DFT results

amorphous Ga-Zn oxide (Ga:Zn = 5:1), O atom (bonded to 3 Ga at 1.85 to 1.89 Å) (the higher in coupling of 2 such), defect-free, quenched sample 7 | DFT-r2SCAN (remark: such values missed their lab check; a learned potential made the glass) | ¹⁷O quadrupolar coupling constant C_Q 5.67 MHz | EFG asymmetry parameter η 0.31
a-InZnO (In:Zn = 1:2), O atom (bonded to 1 In and 3 Zn; 2.77 Å from the defect) at an O vacancy holding two H (charge 0; as two H on metals; the missing O was bonded to 2 In and 2 Zn; nearest metals In at 2.1 Å, Zn at 2.2 Å, Zn at 2.4 Å, In at 2.8 Å and Zn at 3.0 Å) | DFT-r2SCAN (remark: such values missed their lab check; a learned potential made the glass; includes a lasting rearrangement of the glass) | ¹⁷O quadrupolar coupling constant C_Q -1.17 MHz | EFG asymmetry parameter η 0.62
amorphous Ga-Zn oxide (Ga:Zn = 2:1), O atom (bonded to 3 Ga; 2.51 Å from the defect) at an O vacancy with one H 2.8 Å away (charge -1; as H on metal; the missing O was bonded to 2 Ga and 1 Zn; the metals nearest to the vacant site are Ga at 1.5 Å, Ga at 1.5 Å, Zn at 2.6 Å, Ga at 3.5 Å and Zn at 3.5 Å) | HSE06 on r2SCAN geometries (remark: such values missed their lab check; a learned potential made the glass; metals trap two of the electrons) | ¹⁷O quadrupolar coupling constant C_Q 5.06 MHz
a-InZnO (In:Zn = 2:1), O atom (bonded to 3 In and 1 Zn; 3.63 Å from the defect) at an O vacancy (charge +2; the missing O was bonded to 2 In and 2 Zn; nearest metals Zn at 2.1 Å, In at 2.4 Å, Zn at 2.5 Å, In at 2.7 Å and In at 3.2 Å) | HSE06 on r2SCAN geometries (remark: such values missed their lab check; a learned potential made the glass) | ¹⁷O quadrupolar coupling constant C_Q -1.83 MHz
a-InGaO (In:Ga = 1:1), O atom (bonded to 1 In and 2 Ga; 3.18 Å from the defect) at an O vacancy holding two H (charge +2; as one H on metal and a hydroxyl; the missing O was bonded to 3 Ga; nearest metals Ga at 1.9 Å, Ga at 2.0 Å, Ga at 2.4 Å, In at 3.3 Å and Ga at 3.3 Å) | HSE06 on r2SCAN geometries (remark: such values missed their lab check; a learned potential made the glass) | ¹⁷O quadrupolar coupling constant C_Q 5.74 MHz
am-Ga2O3, O atom (bonded to 3 Ga; 3.97 Å from the defect) (the lower in coupling of 2 such) at an O vacancy holding one H (charge -1; as H on metal; the missing O was bonded to 3 Ga; nearest metals Ga at 1.7 Å, Ga at 1.9 Å, Ga at 2.1 Å, Ga at 3.1 Å and Ga at 3.3 Å) | DFT-r2SCAN (remark: such values missed their lab check; a learned potential made the glass; metals trap two of the electrons; includes a lasting rearrangement of the glass) | ¹⁷O quadrupolar coupling constant C_Q 5.29 MHz | EFG asymmetry parameter η 0.50
non-crystalline In–Ga–Zn oxide with [In]:[Ga]:[Zn] = 10:1:1, O atom (bonded to 3 In; 3.73 Å from the defect) at an O vacancy holding two H (charge +2; as one H on metal and a hydroxyl; the missing O was bonded to 3 In and 1 Ga; nearest metals Ga at 1.8 Å, In at 2.2 Å, In at 2.5 Å, In at 2.8 Å and In at 3.6 Å) | HSE06 on r2SCAN geometries (remark: such values missed their lab check; a learned potential made the glass; includes a lasting rearrangement of the glass) | ¹⁷O quadrupolar coupling constant C_Q 6.07 MHz
non-crystalline In–Ga–Zn oxide with [In]:[Ga]:[Zn] = 4:1:1, O atom (neighbours In at 2.13 Å (which has 5 O), In at 2.16 Å (5 O), In at 2.29 Å (6 O), In at 2.49 Å (6 O); 3.67 Å from the defect) at an O vacancy holding one H (charge +1; as H on metal; the missing O was bonded to 3 In; nearest metals In at 2.1 Å, In at 2.2 Å, In at 2.9 Å, In at 3.7 Å and In at 3.7 Å) | HSE06 on r2SCAN geometries (remark: such values missed their lab check; a learned potential made the glass) | ¹⁷O quadrupolar coupling constant C_Q -1.98 MHz | EFG asymmetry parameter η 0.37
amorphous In-Ga oxide (In:Ga = 1:2), O atom (bonded to 3 Ga; 3.09 Å from the defect) at interstitial H (charge +1; as a hydroxyl; nearest metals Ga at 2.3 Å, Ga at 2.7 Å, In at 2.7 Å, Ga at 2.8 Å and Ga at 2.9 Å) | DFT-r2SCAN (remark: such values missed their lab check; a learned potential made the glass; includes a lasting rearrangement of the glass) | ¹⁷O quadrupolar coupling constant C_Q 5.83 MHz | EFG asymmetry parameter η 0.07
a-GaZnO (Ga:Zn = 1:1), O atom (bonded to 1 Ga and 3 Zn at 1.85 to 2.04 Å), quenched structure 6, no defects | HSE06 on r2SCAN geometries (remark: such values missed their lab check; a learned potential made the glass) | ¹⁷O quadrupolar coupling constant C_Q -1.94 MHz
amorphous In-Ga-Zn oxide (In:Ga:Zn = 2:1:3), O atom (bonded to 1 In, 1 Ga and 1 Zn; 3.99 Å from the defect) at two interstitial H from a split H2 (charge 0; as one H on metal and a hydroxyl; the metals nearest to either H are Zn at 1.7 Å, Zn at 1.8 Å, Zn at 2.2 Å, In at 2.6 Å and In at 2.8 Å) | LAK on r2SCAN geometries (remark: such values missed their lab check; a learned potential made the glass) | ¹⁷O quadrupolar coupling constant C_Q 4.33 MHz
a-InGaO (In:Ga = 2:1), O atom (bonded to 3 In and 1 Ga; to 2 In and 1 Ga without the defect; 3.31 Å from the defect) at an O vacancy holding one H (charge -1; as H on metal; the missing O was bonded to 2 In and 1 Ga; nearest metals In at 1.9 Å, In at 2.0 Å, Ga at 2.8 Å, In at 3.4 Å and In at 3.4 Å) | DFT-r2SCAN (remark: such values missed their lab check; a learned potential made the glass; it may ionize in a larger cell; metals trap two of the electrons, and in HSE06 such forms are almost never as stable as charge +1; includes a lasting rearrangement of the glass) | ¹⁷O quadrupolar coupling constant C_Q -4.50 MHz | EFG asymmetry parameter η 0.71
InGaZnO4 (amorphous, quench rate = 3 K/ps), O atom (bonded to 1 In and 2 Ga; 3.44 Å from the defect) at interstitial H (charge -1; as a hydroxyl; nearest metals Ga at 2.4 Å, Zn at 2.4 Å, In at 2.5 Å, In at 2.8 Å and Ga at 3.3 Å) | HSE06 on r2SCAN geometries (remark: such values missed their lab check; a learned potential made the glass; it may ionize in a larger cell; metals trap two of the electrons, and in HSE06 such forms are almost never as stable as charge +1; includes a lasting rearrangement of the glass) | ¹⁷O quadrupolar coupling constant C_Q 4.69 MHz
amorphous In-Ga-Zn oxide (In:Ga:Zn = 1:3:6), O atom (bonded to 1 In, 1 Ga and 2 Zn; 2.70 Å from the defect) at an O vacancy with one H 2.4 Å away (charge -1; as H on metal; the missing O was bonded to 2 In, 1 Ga and 1 Zn; the metals nearest to the vacant site are In at 1.7 Å, Ga at 1.9 Å, Zn at 2.3 Å, In at 2.6 Å and Zn at 3.4 Å) | DFT-r2SCAN (remark: such values missed their lab check; a learned potential made the glass; it may ionize in a larger cell; metals trap two of the electrons, and in HSE06 such forms are almost never as stable as charge +1) | ¹⁷O quadrupolar coupling constant C_Q -2.99 MHz | EFG asymmetry parameter η 0.53
non-crystalline In–Ga–Zn oxide with [In]:[Ga]:[Zn] = 2:3:1, O atom (bonded to 1 In, 1 Ga and 1 Zn; 2.92 Å from the defect) at an O vacancy holding one H (charge -1; as H on metal; the missing O was bonded to 2 In, 1 Ga and 1 Zn; nearest metals In at 2.1 Å, Zn at 2.1 Å, Ga at 2.3 Å, In at 2.9 Å and Ga at 3.4 Å) | LAK on r2SCAN geometries (remark: such values missed their lab check; a learned potential made the glass; it may ionize in a larger cell; metals trap two of the electrons, and in HSE06 such forms are almost never as stable as charge +1) | ¹⁷O quadrupolar coupling constant C_Q 4.44 MHz
non-crystalline In–Ga–Zn oxide with [In]:[Ga]:[Zn] = 3:2:1, O atom (bonded to 2 Ga and 1 Zn; 3.03 Å from the defect) at interstitial H (charge -1; as H on metal; nearest metals Zn at 1.8 Å, In at 1.9 Å, Ga at 2.6 Å, Ga at 3.0 Å and In at 3.0 Å) | DFT-r2SCAN (remark: such values missed their lab check; a learned potential made the glass; usually not the lowest form at this charge) | ¹⁷O quadrupolar coupling constant C_Q 5.02 MHz | EFG asymmetry parameter η 0.62